Formula & Symmetry & Method & In 5p orbital occupancy per atom & Bi 6s orbital occupancy per atom & Bismuth 6s band centre (filled states only, Fermi level at zero) [eV] & Bi 6p orbital occupancy per atom & Bismuth 6p band centre (filled states only, Fermi level at zero) [eV] \\
\hline
LaInBi3 & P21/m & r²SCAN+rVV10 & 1.5 & 1.8 & -10.82 & 3.2 & -2.49 \\